formula  space group  theory  net moment [μB/atom]
orthorhombic CoPdF4  Cmmm, orthorhombic  DFT (PBE)  0.21